Task: estimate the DFT-r2SCAN result for the (Ca_Al + Y_Al) complex in α-Al2O3 in R-3c (in its lowest form at each charge) (remark: not checked against measurements).
Answer: (0/1−) thermodynamic transition level above the valence band edge 0.63 eV, pressure coefficient of ε(0/-1) − EV 4 meV/GPa and pressure coefficient of EC − ε(0/-1) 45 meV/GPa

Task: estimate the r2SCAN on a learned potential's geometries result for an added bromine atom in amorphous MoN (mean over cells) (remark: a learned potential made the glass; too high, as those sites weren't relaxed in DFT).
Answer: median relative site energy vs. the most stable site, other sites only 5.46 eV

Q: What does LAK on r2SCAN geometries give for a metal with a share of the trapped electrons at interstitial H (charge -1; with two electrons trapped on metals) in amorphous mixed oxide of indium, gallium and zinc in the atomic proportions 5:1:3 (remark: such values missed their lab check, which had only other elements; a learned potential made the glass; most sites may ionize in a larger cell; some sites aren't minima in HSE06; most sites include a lasting rearrangement of the glass; most sites are probably less stable than at charge +1)?
A: The average magnitude of C_Q = e²qQ/h for ¹¹⁵In over 32 sites where the species is In is 243 MHz, the min. absolute ¹¹⁵In QCC (C_Q, 32 In sites) is 74 MHz, the upper end of the range of ¹¹⁵In C_Q magnitudes at 32 indium sites is 433 MHz, the standard deviation (1σ) of the magnitude of the ¹¹⁵In quadrupolar coupling constant C_Q over 32 In sites is 84 MHz, the mean absolute ¹¹⁵In NQCC (C_Q) for the 8 sites with 3 O in the first coordination shell is 323 MHz and the mean absolute ¹¹⁵In NQCC (C_Q) for the 17 sites with 4 O in the first coordination shell is 219 MHz.

Q: What does DFT-r2SCAN give for an H atom (neighbours In at 1.77 Å (which has 4 O), In at 2.26 Å (5 O); nearest O at 2.76 and 2.83 Å) at an O vacancy holding two H (charge +2; as one H on metal and a hydroxyl; the missing O was bonded to 4 In; nearest metals In at 2.1 Å, In at 2.3 Å, In at 2.3 Å, In at 2.7 Å and Zn at 3.7 Å) in amorphous indium-zinc oxide (2:1 In:Zn) (remark: such values missed their lab check, which had only other elements; a learned potential made the glass)?
A: The C_Q(²H) is 0.063 MHz and the asymmetry parameter η of the electric field gradient tensor is 0.10.

Q: What does r2SCAN+rVV10 give for the reaction O-ZnCl* + H2O → O-Zn(OH)* + HCl (co-reactant's ligand exchange; following O-H* + ZnCl2 → O-ZnCl* + HCl; the grafted Zn is bonded to one O and one OH of the surface) on hydroxylated wurtzite ZnO(0001), with 5.6 bridging OH per nm² (1.08 nm² cell) (remark: other bonds change too; the polar slab has an unscreened field; the reference surface relaxed to a lower form; the surface rearranged as it relaxed)?
A: The product bond length r(Zn–O) for the newly formed bond is 1.95 Å and the product bond length r(H–O) for the newly formed bond is 0.97 Å.

Task: estimate the PBEsol on HSE06 geometries result for the (C_O + Mg_Zr) complex in monoclinic ZrO2 (charge 0, spin 1, on the O site with 3 Zr at a mean 2.09 Å, about C1 symmetry, nucleus: O with 3 Zr at 2.03 to 2.13 Å, 2.76 Å from the atom with the most spin) (remark: the sign means little, as η is near 1).
Answer: ¹⁷O quadrupole coupling constant -0.50 MHz

Q: What does r2SCAN ΔSCF give for the (In_Sn + Y_Sn) complex in tetragonal SnO (charge 0, atom: Y with 4 O at 2.21 to 2.22 Å, part of the defect) (remark: such values missed their lab check, which had only other elements)?
A: The initial-state contribution to the Y 3d core-level shift relative to substitutional Y on the Sn site in charge state +1 is -0.26 eV.

Task: estimate the HSE06 ΔSCF on r2SCAN+rVV10 geometries result for an N atom (in C4H13N2Si; bonded to 2 C and Si, and to Ga of the surface) of reacted SiH(NMe2)3 (split into C4H13N2Si (on Ga and N) and C2H6N (on Ga)) on bare GaN(10-10) (coverage 1.01 per nm²) (remark: its lab check passed, but had no case like this; other products may be lower).
Answer: N 1s core-level binding energy (CLBE, from the surface's pre-adsorption vacuum level, aligned to one measured peak) 404.61 eV and binding energy offset of the nitrogen 1s photoemission peak from the substrate's own peak 2.82 eV

Task: estimate the PBEsol on HSE06 geometries result for the (Zr_Hf + Cu_i) complex in baddeleyite-type HfO2 (charge +2, spin 1/2, about C1 symmetry, nucleus: Hf with 7 O at 2.04 to 2.23 Å and 1 Cu at 2.55 Å, 2.55 Å from the atom with the most spin, the lower in isotropic coupling's size of 2 such) (remark: hardly checked against measurements for such a metal; the isotropic part lacks core polarization).
Answer: ¹⁷⁷Hf Fermi contact hyperfine interaction -5.36 MHz and dipolar ¹⁷⁷Hf hyperfine coupling constant T (A∥ = a_iso + 2T) -0.24 MHz

Task: estimate the optB86b-vdW on r2SCAN geometries result for Ge migration by the vacancy mechanism in ZrN in Fm-3m (on N's site, paired with a vacancy of N) (remark: the same calculation in r2SCAN missed its lab check).
Answer: activation energy of diffusion at a fixed vacancy concentration 3.27 eV

Q: What does HSE06 on r2SCAN geometries give for an O atom (bonded to 2 In and 2 Zn; 3.17 Å from the defect) at an O vacancy with one H 2.6 Å away (charge -1; as H on metal; the missing O was bonded to 2 In and 1 Zn; the metals nearest to the vacant site are Zn at 1.7 Å, In at 1.7 Å, In at 1.9 Å, In at 3.2 Å and Zn at 3.7 Å) in amorphous indium-zinc oxide (1:2 In:Zn) (remark: such values missed their lab check; a learned potential made the glass; metals trap two of the electrons, and in HSE06 such forms are almost never as stable as charge +1; the sign means little, as η is near 1)?
A: The ¹⁷O quadrupolar coupling constant C_Q is 0.98 MHz.

Task: estimate the HSE06 on r2SCAN geometries result for an O atom (bonded to 3 Ga; 3.01 Å from the defect) at an O vacancy holding one H (charge +1; as H on metal; the missing O was bonded to 3 Ga; nearest metals Ga at 1.8 Å, Ga at 2.3 Å, Ga at 3.1 Å, Zn at 3.1 Å and Ga at 3.5 Å) in amorphous Ga-Zn oxide (Ga:Zn = 5:1) (remark: such values missed their lab check; a learned potential made the glass).
Answer: ¹⁷O quadrupolar coupling constant C_Q 5.50 MHz

Task: estimate the RPBE//r2SCAN+rVV10 result for the reaction O-H* + Sn(tBu)(NMe2)3 → O-Sn(tBu)(NMe2)2* + HNMe2 (first ligand exchange) on hydroxylated bixbyite In2O3(111) with 3.4 bridging OH/nm² (1.78 nm² cell) (remark: not checked against measurements).
Answer: adsorption energy before reaction (negative if bound) 1.34 eV, reaction energy with both reactants and products at infinite separation 0.33 eV, reaction energy from separated reactants to separated products, best site found -0.05 eV, product-complex energy relative to the separated reactants (products adsorbed, not yet desorbed) 0.78 eV and product desorption energy -0.45 eV

Task: estimate the HSE06-D3//r2SCAN+rVV10 result for HBr adsorbed on α-quartz SiO2(10-10) with 7.6 vicinal silanols per nm² (coverage 0.76 per nm², intact) (remark: the same calculation in r2SCAN+rVV10 missed its lab check).
Answer: adsorbate binding energy Eb (more negative = stronger binding) -0.39 eV

Q: What does DFT-r2SCAN give for an O atom (bonded to 4 In; 3.02 Å from the defect) at interstitial H (charge -1; as a hydroxyl; nearest metals Zn at 2.5 Å, Zn at 2.6 Å, Zn at 2.6 Å, Ga at 2.7 Å and In at 2.7 Å) in amorphous mixed oxide of indium, gallium and zinc in the atomic proportions 2:1:3 (remark: such values missed their lab check; a learned potential made the glass; it may ionize in a larger cell; metals trap two of the electrons, and in HSE06 such forms are almost never as stable as charge +1; the sign means little, as η is near 1)?
A: The ¹⁷O quadrupolar coupling constant C_Q is -1.82 MHz and the asymmetry parameter η of the electric field gradient tensor is 0.99.

Task: estimate the result of a mean-field microkinetic model on rev-vdW-DF2 (worse than guessing on published processes) for thermal ALD of Ni2Al3 on Al-terminated Ni2Al3(10-11) from Ni(CO)4, then AlH3(N(CH3)3) (doses: 10 Pa for 2 s then 100 Pa for 10 s, with 5 s purges) (remark: this model missed its lab check; growth from the precursor alone may be false; the model has no sink for the precursor's carbon, so any that stays limits growth; saturation is unsure, as dense layers rebuild the surface; unlimited, CVD-like growth from an endless supply of gas, off the film's composition, with solid C favoured; the amount may depend on the film's assumed reach; the co-reactant alone keeps depositing its own metal; the precursor alone deposits more if its residues can form a compound; not yet steady).
Answer: net Al deposition per ALD cycle at 300 °C 1.2e+07 atoms/nm² and net Ni deposition per ALD cycle at 300 °C 4400 atoms/nm²

Task: estimate the r2SCAN on HSE06 geometries result for the (Be_Ga + Si_Ga) complex in beta-Ga2O3 in C2/m (charge +1, spin 1/2, on the Ga site with 4 O at a mean 1.84 Å and the Ga site with 4 O at a mean 1.84 Å, about Cs symmetry, nucleus: Ga with 6 O at 1.90 to 2.06 Å, 2.06 Å from the atom with the most spin, mean of 2 alike) (remark: the isotropic part lacks core polarization; in a test radical the isotropic part was over 25% off the all-electron value).
Answer: isotropic hf interaction constant a of ⁶⁹Ga -58.4 MHz and ⁶⁹Ga anisotropic hyperfine parameter b (A∥ = a + 2b) -1.14 MHz

Q: What does r2SCAN with a full core hole give for an O atom (of a hydroxyl; neighbours Zn at 1.97 Å (which has 4 O), Zn at 2.01 Å (4 O), Zn at 2.02 Å (4 O); H at 1.032 Å; 1.03 Å from the defect) at interstitial H (charge +1; as a hydroxyl; nearest metals Zn at 2.3 Å, Zn at 2.3 Å, Zn at 2.6 Å, Zn at 2.6 Å and Zn at 2.7 Å) in amorphous indium-zinc oxide (1:5 In:Zn) (1 eV broadening, energy scale calibrated to ZnO's measured peak) (remark: such values missed their lab check; a learned potential made the glass)?
A: The oxygen K-edge XAS onset (0.25 Mb cross-section threshold) is 533.71 eV, the O K-edge XAS centroid (528–548 eV) is 539.85 eV, the position of the 1st of 3 absorption peaks at the O K edge is 536.4 eV, the position of the 2nd of 3 oxygen K-edge absorption peaks is 538.7 eV and the O K-edge photoabsorption peak location (no. 3 of 3) is 541.0 eV.

Q: What does DFT-r2SCAN give for HfSi2 in Cmcm (C49 structure, axes c < a < b, in shear on (010) along [100], other stresses relaxed)?
A: The τ_true(γ = 1.4%) is 1.66 GPa, the τ_true(γ = 3.5%) is 4.09 GPa, the τ_true(γ = 7%) is 7.89 GPa, the τ_true(γ = 10.5%) is 11.1 GPa, the τ_true(γ = 14%) is 13.6 GPa and the τ_true(γ = 17.5%) is 15.2 GPa.

Task: estimate the DFT-r2SCAN result for the (Ti_Al + Zn_Al) complex in wurtzite AlN (in its lowest form at each charge) (remark: not checked against measurements).
Answer: algebraically smallest eigenvalue of Pij, the elastic dipole tensor, in the 0 charge state (positive if the crystal expands) 6.1 eV, median of the three elastic dipole tensor eigenvalues for the defect with charge 0 (positive when the crystal tends to expand) 9.3 eV and elastic dipole tensor, max. principal value (q = 0, > 0 for expansion) 9.4 eV

Task: estimate the DD-r2SCAN result for the (Mg_Zn + N_O) complex in InGaZnO4 in P2/m (with its cations ordered, on the O site with 2 Ga + 2 Zn neighbours at a mean 2.03 Å, net spin 1 μB at charge 0 and 0 μB at charge -1) (remark: the pair isn't bound at some charges; such barriers missed their lab check, and real ones can be far lower).
Answer: classical barrier to electron trapping by the defect in charge state 0, from configuration-coordinate curves 0.00 eV, nonradiative electron capture barrier in the Marcus approximation, charge state 0 before capture 0.00 eV and Marcus barrier for hole capture in charge state -1 0.44 eV

Task: estimate the LAK on r2SCAN geometries result for a Ga atom (neighbours O at 1.84, 1.88 and 1.92 Å; H at 1.55 Å; nearest metal In at 3.02 Å; 1.55 Å from the defect) at interstitial H (charge -1; as H on metal; nearest metals Ga at 1.5 Å, In at 2.3 Å, Ga at 3.2 Å, In at 3.3 Å and Ga at 3.3 Å) in amorphous In-Ga oxide (In:Ga = 1:1) (remark: such values missed their lab check; a learned potential made the glass; usually not the lowest form at this charge).
Answer: ⁷¹Ga NMR quadrupolar coupling parameter C_Q -29.5 MHz and asymmetry parameter η of the electric field gradient tensor 0.59

Task: estimate the ωB97M-V/SMD//B3LYP-D4 result for F⁻-mediated splitting of GaF2(H2O)-NHGa(OH)2(H2O) (GaN model cluster) at its Ga–N bond under aqueous conditions (3 further explicit waters, etchant at 1 mol/L, a path on which the metal first binds the new group) (remark: this method missed its lab check; the metal has fewer neighbors than in many solids, so may react far more easily than its film; the metal may hold too few waters; ωB97M-V's barriers on metals are below measured ones; forms with a further bridge, which can be much lower, were left out).
Answer: gas-phase electronic component of the free-energy barrier at 25 °C -19.0 kJ mol⁻¹, continuum solvation term of the activation Gibbs energy ΔG‡ at 25 °C 91.9 kJ mol⁻¹, contribution of the zero-point energy change to the free energy of activation at 25 °C -8.5 kJ mol⁻¹, thermal contribution to the activation enthalpy (excluding zero-point energy) at 25 °C 1.1 kJ mol⁻¹ and entropy term (-TΔS) of the free energy barrier at 25 °C -4.9 kJ mol⁻¹

Q: What does HSE06-D3(BJ)//r2SCAN+rVV10 give for the etch reaction MnCl2(s) + H2(g) → MnHCl(g) + HCl(g) of MnCl2 (bulk) in R-3m (remark: only r2SCAN+rVV10 has a lab check's verdict)?
A: The overall reaction energy, normalised to the number of atoms removed is 4.05 eV.

Task: estimate the rev-vdW-DF2//r2SCAN+rVV10 result for the ligand transfer F* + In(CH3)3 → CH3* + InF(CH3)2, which hands CH3 to a top Zr atom (originally bonded to 6 F) on (-111) surface of β-ZrF4 (1.80 nm² cell) (remark: not checked against measurements).
Answer: energy of the separated products relative to the separated reactants 1.13 eV, final-state energy before desorption, relative to the separated reactants -0.71 eV and E_des of the gaseous product 1.83 eV

Task: estimate the DFT-PBEsol result for Co in Fm-3m (in tension along [100], other stresses relaxed) (remark: past the first instability in PBEsol).
Answer: min. Co-Co distance at max. stress (neighbors defined at zero strain) 2.29 Å and longest Co–Co bond length at peak stress (bonds as defined in the unstrained crystal) 2.88 Å

Task: estimate the DFT-HSE06 result for interstitial Ta in zinc-blende GaAs in F-43m (charge +2, spin 3/2, about Td symmetry, nucleus: As with 4 Ga at 2.45 to 2.46 Å, 6.34 Å from the atom with the most spin, mean of 24 alike) (remark: the isotropic part lacks core polarization; in a test radical the isotropic part was over 25% off the all-electron value).
Answer: ⁷⁵As A-tensor principal value closest to zero 1.48 MHz, intermediate-magnitude principal value of the ⁷⁵As hyperfine tensor 1.59 MHz and arsenic-75 hyperfine tensor eigenvalue with the largest absolute value 2.59 MHz

Q: What does ωB97M-V/SMD//B3LYP-D4 give for OH⁻ attack on an In(OH)2(H2O)-AsH2 cluster representing InAs with In–As bond rupture in aqueous medium (1 further explicit water, etchant at 1 mol/L, hydrolysis) (remark: this method missed its lab check; the change with temperature is unreliable; the metal has fewer neighbors than in many solids, so may react far more easily than its film; the metal may hold too few waters; with so few waters the barrier may be far off; ωB97M-V's barriers on metals are below measured ones)?
A: The ΔG‡ at 80 °C (maximum rise in G from the reactants or any prior minimum) is 106.0 kJ mol⁻¹ and the log10 of the per-bond transition state theory rate in s⁻¹ at 80 °C in 1 M etchant is -2.8.

Q: What does LAK on r2SCAN geometries give for a Ga atom (bonded to 5 O; 3.27 Å from the defect) at interstitial H (charge -1; as H on metal; nearest metals Ga at 1.6 Å, In at 2.3 Å, Ga at 3.0 Å, In at 3.1 Å and Ga at 3.2 Å) in amorphous indium-gallium oxide (1:5 In:Ga) (remark: such values missed their lab check; a learned potential made the glass; usually not the lowest form at this charge; the sign means little, as η is near 1)?
A: The ⁷¹Ga NMR quadrupolar coupling parameter C_Q is 10.3 MHz.

Task: estimate the detailed balance with unit sticking on r2SCAN+rVV10//rev-vdW-DF2 result for CHCCCH adsorbed on the Ir (100) facet (remark: the same calculation in rev-vdW-DF2 missed its lab check on binding energies).
Answer: log10 of the thermal desorption rate constant k_des in s⁻¹ at 200 °C -42.1, log10 of the thermal desorption rate constant k_des in s⁻¹ at 300 °C -31.5 and log10 of the thermal desorption rate constant k_des in s⁻¹ at 400 °C -24.1

Task: estimate the DFT-r2SCAN result for an O vacancy with added H and F near the interface of nitrided SiO2 on the polar faces of 4H-SiC (0.9 Å into the amorphous SiO2 from interface 1, the Si face, (0001), of 4H-SiC against nitrided SiO2) (remark: one site in one model; one charge is only metastable; the same calculation in HSE06 missed its lab check).
Answer: (+1/0) charge transition level above the VBM of 4H-SiC -0.67 eV

Q: What does ωB97M-V//ωB97X-D3(BJ) give for the gas-phase ion-pair formation e⁻ + SiH3(NMe2) → SiH3⁻ + NMe2⁺ (rearranged) + e⁻ (remark: not checked against measurements)?
A: The thermodynamic threshold energy at 0 K is 8.14 eV.